DFT results

According to DFT-r2SCAN, an O atom (bonded to 2 In and 1 Ga; 2.32 Å from the defect) at interstitial H (charge +1; as a hydroxyl; nearest metals In at 2.3 Å, In at 2.5 Å, In at 2.6 Å, Zn at 2.7 Å and In at 2.8 Å) in amorphous 3:2:1 indium-gallium-zinc oxide (remark: not checked against measurements; a learned potential made the glass; without the cell's charged background, about 0.2 eV higher per unit of positive charge; with the core hole its sign may differ) has a ΔE_B(O 1s, initial state) with respect to the pristine-film O average of 0.50 eV and an initial-state O 1s core-level binding energy shift relative to the same atom in the defect-free structure of 0.10 eV.
According to DFT-r2SCAN, an O atom (bonded to 1 In and 3 Zn; 2.73 Å from the defect) at interstitial H (charge -1; as H on metal; nearest metals Zn at 1.7 Å, In at 1.9 Å, Zn at 2.2 Å, Zn at 3.3 Å and Zn at 3.3 Å) in amorphous 5:1:6 indium-gallium-zinc oxide (remark: such values missed their lab check; a learned potential made the glass; usually not the lowest form at this charge) has a ¹⁷O quadrupolar coupling constant C_Q of -2.15 MHz and an electric field gradient asymmetry parameter of 0.66.
According to rev-vdW-DF2//r2SCAN+rVV10, EtOH adsorbed on GaN(0001), with H on three in four of the top Ga atoms (coverage 0.95 per nm², intact) (remark: not checked against measurements; the slab has an unscreened polarization field) has a binding energy to the surface (negative if bound) of -1.38 eV.
According to r2SCAN+rVV10, β-Si3N4(10-10) with 4.5 NH2 and 4.5 NH per nm², after adsorbing 3.0 HCl per nm² (1.32 nm² surface cell) has a highest occupied state of the slab's upper half relative to the vacuum level of -6.03 eV and an E_CBM − E_vac for the slab's top half of -1.28 eV.